NbTeI (#160) by r²SCAN+rVV10 with independent particles and G0W0's gap, at 1064 nm -> birefringence at 1064 nm, if that lies below the direct gap 1.146, refractive index at 1064 nm, if that lies below the direct gap 4.06